diffusion of the Ni self-interstitial along the Σ9 (221)[1-10] symmetric tilt grain boundary in CsCl-type NiAl / DFT (PBEsol) (remark: not checked against measurements) / segregation energy relative to the same defect in bulk NiAl (negative = favourable): -3.89 eV